Calculated properties

In the lab, Ta (Im-3m) shows a bulk modulus of 196 GPa (bcc). Within AM05, bcc Ta is found to have a bulk modulus of 213 GPa.